When MgCdTeS [R3m] is calculated with DD-RSH-CAM with spin-orbit coupling, the calculated bandgap energy is 1.8 eV.
When Cu<sub>2</sub>SiSeS<sub>2</sub> [Imm2, no. 44] is calculated with r2SCAN, the phonon thermal conductivity κ<sub>ph</sub> in the direction where it is highest, from the Boltzmann equation with r2SCAN at room temperature is 6.17 W m-1 K-1.
We ran r2SCAN+rVV10 on Ti<sub>2</sub>Si<sub>2</sub>O<sub>7</sub> [C2/m, no. 12] and found that its crystallographic density D<sub>x</sub> is 3.63 g/cm³, its energy relative to the most stable decomposition products is 45 meV per atom and its E<sub>coh</sub> per atom is 6.68 eV atom⁻¹.
We ran r2SCAN on Cr23C6-type Fe23B6 [Fm-3m] and found that its largest atom-resolved magnetic moment is 3.08 Bohr magnetons, its magnetisation μ<sub>0M</sub> is 2.21 T, its Fermi-level spin polarization magnitude is 40 % and its energetic preference for ferromagnetism over the lowest-lying alternative ordering is 51 meV per magnetic atom. Experimentally, Fe23B6 (Fm-3m) has a saturation magnetisation of 1.696 T.
When chalcopyrite AIS is calculated with a photodiode's simulation (drift-diffusion, with HSE06's gap and carriers and r2SCAN+rVV10's spectrum) (remark: for evenly absorbed light, since the calculation absorbs none), the photodiode 3 dB bandwidth is 12.91 GHz and the saturation current density J<sub>sat</sub> is 3156.7 A/cm².
When Sc<sub>2</sub>Si<sub>3</sub> [Fdd2, no. 43] is calculated with r2SCAN, the modulus of rigidity (G) is 55 GPa and the Young's modulus E is 141 GPa.
When ZrSeS [P3m1] is calculated with r2SCAN+rVV10, the vdW-corrected r2SCAN phonon thermal conductivity κ<sub>ph</sub> in the direction of best heat conduction at room temperature is 12.6 W m-1 K-1.
We ran r2SCAN on GdLa<sub>2</sub>O<sub>3</sub> [Immm, no. 71] and found that its calculated bandgap energy is 0.0 eV.
When In2TiO5 [Pnma] is calculated with r2SCAN, on the structure from r2SCANh, of the electrons alone, at long wavelengths, the n (r²SCAN) is 2.223 and the Δn (r2SCAN) is 0.126.
When In3AlP4 [I-42m] is calculated with HSEsol, the electronic part of the relative permittivity (ε<sub>el</sub>) is 8.62, the min ω<sub>opt</sub>(Γ) is 79 cm⁻¹ and the highest phonon frequency at Γ with the non-analytical term correction is 447 cm⁻¹.
We ran the bands' velocities (r2SCAN, with PBEsol's spin-orbit correction) on Y3Te2Se2 [C2/m] and found that its plasma energy ħω_p calculated with r2SCAN, including any SOC shift is 3.02 eV.
We ran HSE06 on Mg<sub>6</sub>SeS<sub>5</sub> [C2/m, no. 12] and found that its calculated minimum direct band gap is 3.62 eV.
When ScCuBa<sub>2</sub>O<sub>4</sub> [P4/mmm, no. 123] is calculated with r2SCAN+U, the volume per atom is 17 A^3/atom.
We ran r2SCAN+U on MoO<sub>5</sub>P [Cc, no. 9] and found that its modulus of rigidity (G) is 45 GPa and its Young's modulus E is 111 GPa.
We ran r2SCAN on BeHg<sub>2</sub>Te<sub>3</sub> [Cc, no. 9] (temperature: 300) and found that its phonon thermal conductivity κ<sub>ph</sub> in the direction where it is highest, from the Boltzmann equation with r2SCAN at room temperature is 0.79 W m-1 K-1, its average lattice thermal conductivity κ<sub>L</sub> at room temperature without isotope scattering (Boltzmann transport equation, r2SCAN) is 0.72 W m-1 K-1, its four-phonon contribution to the total scattering rate of heat-carrying phonons at room temperature (BTE, r2SCAN) is 27.1 %, its κ-weighted median phonon MFP (r2SCAN, BTE, 300 K) is 57.2 nm, its lattice thermal conductivity along the a axis at room temperature from the Boltzmann transport equation with r2SCAN is 0.70 W m-1 K-1 and its BTE-calculated b-direction phonon thermal conductivity κ<sub>ph</sub> at room temperature in r2SCAN is 0.70 W m-1 K-1.
When beta-Ga2Se3 [Cc] is calculated with HSE06, the aa component of the lattice thermal conductivity tensor at room temperature (phonon Boltzmann equation, DFT-HSE06) is 5.54 W m-1 K-1, the lattice contribution to the thermal conductivity along b at room temperature (Boltzmann transport, HSE06 hybrid functional) is 4.37 W m-1 K-1, the BTE-predicted c-direction phonon thermal conductivity κ<sub>ph</sub> at room temperature in HSE06 is 6.03 W m-1 K-1, the Λ<sub>50</sub> at room temperature (phonon BTE, HSE06) is 85.9 nm, the average lattice thermal conductivity without isotope scattering at room temperature from the Boltzmann transport equation using HSE06 is 5.26 W m-1 K-1 and the four-phonon scattering rate normalized to the total rate for heat-carrying phonons at room temperature (BTE at the HSE06 level) is 11.3 %. Measurements on Ga2Se3 (phase not stated) find a thermal conductivity of 0.005 W/(cm K) (298 K, lattice part). Measurements on Ga2Se3 (sphalerite, F-43m) find a thermal conductivity of 0.51 W/(m K) (300 K, lattice part).
When Zn<sub>4</sub>SeS<sub>3</sub> [R3m, no. 160] is calculated with r2SCAN, the electronic contribution to the dielectric constant from r2SCAN is 5.67.
We ran r2SCAN on YbMg2Bi2 [P-3m1] and found that its crystallographic density D<sub>x</sub> is 7.16 g/cm³, its energy relative to the most stable decomposition products is -85 meV per atom and its E<sub>coh</sub> per atom is 2.66 eV atom⁻¹.
When Al<sub>6</sub>RhLa [P4/mmm, no. 123] is calculated with r2SCAN, the volume per atom is 19 A^3/atom.
We ran r2SCAN on InScSe<sub>3</sub> [Cmc2<sub>1</sub>, no. 36] and found that its electronic contribution to the dielectric constant from r2SCAN is 8.12.
We ran r2SCAN on AlAgSiO<sub>4</sub> [R3c, no. 161] and found that its hydrostatic piezoelectric charge coefficient is 0.3 pC/N, its lowest principal piezoelectric d coefficient (E ∥ polar axis) is -2.01 pC/N, its maximum shear-mode piezoelectric charge coefficient is 6.8 pC/N and its k²_max (thickness-shear mode) is 3.9 %.
When As<sub>2</sub>Te<sub>2</sub>S [P2<sub>1</sub>/c, no. 14] is calculated with r2SCAN+rVV10, the volume per atom is 28 A^3/atom.
When an InPd<sub>4</sub>Rh<sub>2</sub>NdB(112) slab [P4mm, no. 99] is calculated with r2SCAN, the surface formation energy is 1.6 J/m^2.
We ran r2SCAN on Ba2MnO4 [I4/mmm] and found that its net magnetization is 0.0 Bohr magnetons per atom.
When nickel germanate (Ni<sub>2</sub>GeO<sub>4</sub>) [Fd-3m, no. 227] is calculated with r2SCAN+U with the gap of HSE06, with independent particles, the film extinction coefficient at 365 nm is 0.00 and the optical constant n of the film at a wavelength of 365 nm is 2.11.
We ran HSE06 on Mg7SiN6 [Ibam] and found that its volume per atom is 11 A^3/atom.
When CdHgTe<sub>2</sub> [R3m, no. 160] is calculated with HSEsol, the volume per atom is 34 A^3/atom.
We ran Boltzmann equation in the hybrid HSE06 on BeCu<sub>2</sub>GeTe<sub>4</sub> [I-4, no. 82] (temperature: 300) and found that its mean phonon thermal conductivity at room temperature from Boltzmann transport with the HSE06 hybrid functional is 9.79 W m-1 K-1, its phonon thermal conductivity κ<sub>ph</sub> in the direction where it is lowest, from the Boltzmann equation with HSE06 at room temperature is 9.78 W m-1 K-1, its lattice thermal conductivity anisotropy ratio κ<sub>max</sub>/κ<sub>min</sub> at room temperature (BTE, HSE06) is 1.00, its HSE06 mean relative line width of the phonon modes at room temperature from the Peierls-Boltzmann equation is 1.10 % and its off-diagonal fraction κ<sub>OD</sub>/κ<sub>L</sub> at room temperature from phonon Boltzmann transport at the HSE06 level is 0.69 %.
When RhGeTe [Pbca, no. 61] is calculated with r2SCAN+rVV10, the calculated minimum direct band gap is 0.47 eV and the calculated energy gap including spin-orbit interaction is 0.35 eV.
When TiMg<sub>2</sub>Sc<sub>2</sub> [I4/mmm, no. 139] is calculated with r2SCAN, the calculated bandgap energy is 0.0 eV.
When Li3Ta12O31 [Pm] is calculated with r2SCAN, the volume per atom is 13 A^3/atom.
We ran r2SCAN+U, with HSE06's ε∞ on TiCaF<sub>5</sub> [C2/c, no. 15] and found that its low-frequency dielectric constant is 7.